DFT results

- tetragonal Mo1 N1 Zr1 in P4/nmm, (101) surface, 11.8 Å film: r2SCAN meta-GGA mean distance to the nearest neighbour 2.182 Å, distance between the film's outermost nuclei 10.91 Å, shortest distance between two atoms 2.075 Å